Calculations on Pd on the Ni site in Sr2PtNiO6 (R-3, rhombohedral) (substitution level 1/4) with r²SCAN yield a unit cell dimension a of 5.609 Å, a c of 13.16 Å, a mean dopant-site bond length (CN = 6) of 2.019 Å and a relative change in mean atomic volume of 1.578 %.

With PET-OMat-S (machine-learned potential), we obtain for the (100) surface of CaCuSn (P4/nmm) (11.1 Å film) a γ_surf of 0.8 J m-2.

With r2SCAN-L, we obtain for a neutral missing Cu atom in AuCu3 (P63/mmc, hexagonal) (calculated in a cell of 24 atoms) a density of states N(E) averaged over approximately EF ± 0.4 eV of 0.309 states/eV per atom.

With MACE-MPA-0 (machine-learned potential), we obtain for a (11-20) slab of NiAuSnSb (P3m1, trigonal) (8.2 Å thick film) a γ_surf of 0.7 J m-2.